DFT results

r2SCAN+rVV10 gives the etch step CH2F2(g) → CH2F (on 1 O) + F (on 1 Ge) (CH2F2 breaking its C-F bond) on clean (110) face of GeO2 in the tetragonal rutile structure (1.07 nm² cell) (remark: sensitive to the slab's thickness) a F-C distance at the transition state (a bond that the reaction breaks) of 2.05 Å and a lower bound on the transition state's imaginary frequency of 223 cm-1.